Computed values

| compound | method | nearest-neighbor Co distance at the lowest-energy site [Å] | Δz from the clean surface's topmost atom, at the most stable binding site [Å] | net atomic charge from Bader analysis at the most stable site [e] | adatom local spin magnetic moment, magnitude, by Hirshfeld analysis at the energetically most favorable site [Bohr magnetons] |
|---|---|---|---|---|---|
| single Ru adatom on fcc Co(100) | RPBE | 2.43 | 1.65 | -0.22 | 1.92 |